Calculated properties

Crystal & Symmetry & Case & Functional & Remark & Result \\
\hline
Ba$_{2}$Ga$_{5}$InSr$_{3}$ & P$\bar{6}$m2 & - & HISS & - & DOS near E$_{F}$ (about ±0.4 eV) 0.478 states/eV per atom \\
Al$_{2}$Nb$_{3}$W$_{3}$ & R32 & - & rev-vdW-DF2 & - & DOS near E$_{F}$ (about ±0.4 eV) 0.967 states/eV per atom \\
LaP$_{2}$Y & P4/mmm & Gd$_{Y}$ center, 1/8 substitution & HSE03 & - & DOS near E$_{F}$ (about ±0.4 eV) 0.070 states/eV per atom; spin polarisation near the Fermi level 3.02 %; net spin magnetic moment per cell 7.002 μB; maximum local spin moment 7.069 μB \\
BaPtZn & P63/mmc & neutral Ba vacancy, 24-atom cell & r2SCAN & doubtful & DOS near E$_{F}$ (about ±0.4 eV) 0.294 states/eV per atom \\
C15 Cr$_{2}$Ta & - & - & HSE06 & - & DOS near E$_{F}$ (about ±0.4 eV) 0.600 states/eV per atom \\
GeSc & Cmcm & As$_{Ge}$ center, 7.14% As doping & PBEsol & - & DOS near E$_{F}$ (about ±0.4 eV) 0.496 states/eV per atom \\
B2 PtAl & Pm-3m & - & HSE06 & doubtful & DOS near E$_{F}$ (about ±0.4 eV) 0.258 states/eV per atom \\
As$_{4}$Te$_{3}$ & R$\bar{3}$m & Va$_{As}^{0}$ center (6-fold site), periodic cell with 49 atoms & LDA & doubtful & DOS near E$_{F}$ (about ±0.4 eV) 0.289 states/eV per atom \\
Nb$_{5}$Se$_{4}$ & I4/m & N$_{Se}$ center, 1/12 substitution & HSE06 & doubtful: the cell isn't fully relaxed & DOS near E$_{F}$ (about ±0.4 eV) 0.383 states/eV per atom \\
InNScZr$_{2}$ & P4/mmm & - & HSE06 & - & DOS near E$_{F}$ (about ±0.4 eV) 0.514 states/eV per atom \\
fcc Ru & - & Ni$_{Ru}$ center, 1/27 substitution & r2SCAN+rVV10 & - & DOS near E$_{F}$ (about ±0.4 eV) 0.992 states/eV per atom \\
B$_{4}$Co$_{4}$Fe$_{3}$Ni & Amm2 & Cu$_{Co}$ center (next to 4 B, 2 Co and 9 Fe), 1/12 substitution & mBEEF & - & DOS near E$_{F}$ (about ±0.4 eV) 0.529 states/eV per atom; spin polarisation near the Fermi level -50.18 %; net spin magnetic moment per cell 36.23 μB; maximum local spin moment 2.550 μB \\
NbS & P$\bar{6}$m2 & - & AM05 & - & DOS near E$_{F}$ (about ±0.4 eV) 0.576 states/eV per atom \\
Ta2Ni9Al & P4/mmm & Mo substituting for Ta, 1 in 8 & r2SCAN & - & DOS near E$_{F}$ (about ±0.4 eV) 0.751 states/eV per atom \\
ordered Ag$_{7}$Sn$_{0.5}$Ge$_{0.5}$ & Amm2 & O$_{i}^{0}$ center, periodic cell with 32 atoms & vdW-DF2 & - & DOS near E$_{F}$ (about ±0.4 eV) 0.287 states/eV per atom \\
CuNi$_{2}$Ru & P$\bar{6}$m2 & - & HISS & - & DOS near E$_{F}$ (about ±0.4 eV) 0.572 states/eV per atom \\
SbSc$_{4}$Te$_{4}$ & C2/m & - & SG4 & - & DOS near E$_{F}$ (about ±0.4 eV) 0.358 states/eV per atom \\
GaAl2N2As & P1 & neutral Cu interstitial, 24-atom cell & r2SCAN & - & DOS near E$_{F}$ (about ±0.4 eV) 0.112 states/eV per atom \\
gamma-TiAl & P4/mmm & Ag substituting for Ti, 1 in 16 & TASK & - & DOS near E$_{F}$ (about ±0.4 eV) 0.701 states/eV per atom \\
Ta$_{4}$V$_{3}$ & P6/mmm & - & r2SCAN & - & DOS near E$_{F}$ (about ±0.4 eV) 0.961 states/eV per atom \\
As$_{2}$SbSn & R3m & Pb$_{Sn}$ center, 1/7 substitution & vdW-DF2 & doubtful: it relaxed to a cell whose proportions differ from the given one's by over 8% & DOS near E$_{F}$ (about ±0.4 eV) 0.562 states/eV per atom \\
CsCl-type AlFe & - & Sn$_{Fe}$ center, 1/16 substitution & PBEsol & - & DOS near E$_{F}$ (about ±0.4 eV) 1.019 states/eV per atom; spin polarisation near the Fermi level -47.59 %; net spin magnetic moment per cell 7.62 μB; maximum local spin moment 1.167 μB \\
Ce$_{2}$Ga$_{10}$Ni & I4/mmm & Va$_{Ga}^{0}$ center (site 1 of 4), periodic cell with 26 atoms & PBEsol & - & DOS near E$_{F}$ (about ±0.4 eV) 1.595 states/eV per atom; maximum local spin moment 0.564 μB \\
LaN$_{2}$Zr & R$\bar{3}$m & - & r2SCAN+SOC & - & DOS near E$_{F}$ (about ±0.4 eV) 0.272 states/eV per atom \\
HfTi4W & Cmmm & - & HISS & - & DOS near E$_{F}$ (about ±0.4 eV) 0.733 states/eV per atom; energy relative to the composition-weighted average of Ti$_{5}$W and Hf$_{5}$W in their Cmmm forms 15.91 meV per atom \\
FePd$_{7}$ & Fm$\bar{3}$m & - & PBEsol & - & DOS near E$_{F}$ (about ±0.4 eV) 1.243 states/eV per atom; spin polarisation near the Fermi level -32.12 %; maximum local spin moment 3.311 μB \\
Mg2Zr2Ti & I4/mmm & neutral Zr interstitial, 65-atom cell & HSE12s & - & DOS near E$_{F}$ (about ±0.4 eV) 0.579 states/eV per atom \\
FePtPdNi5 & Amm2 & Ga substituting for Pt, 1 in 4 & r2SCAN & - & DOS near E$_{F}$ (about ±0.4 eV) 0.856 states/eV per atom; net spin magnetic moment per cell 28.99 μB; maximum local spin moment 3.306 μB \\
FeZr & Pm$\bar{3}$m & - & optPBE-vdW & - & DOS near E$_{F}$ (about ±0.4 eV) 0.705 states/eV per atom \\
Mn3SiC & I4/mcm & - & BEEF-vdW & doubtful & DOS near E$_{F}$ (about ±0.4 eV) 0.630 states/eV per atom; spin polarisation near the Fermi level 3.26 %; maximum local spin moment 1.629 μB \\
TiNb2Ru4Al & R-3m & neutral Ti-on-Nb antisite, 32-atom cell & LDA & - & DOS near E$_{F}$ (about ±0.4 eV) 0.509 states/eV per atom \\
CSi$_{3}$Sn & R3m & Va$_{Si}^{0}$ center (site 1 of 6), periodic cell with 40 atoms & PBEsol & - & DOS near E$_{F}$ (about ±0.4 eV) 0.194 states/eV per atom \\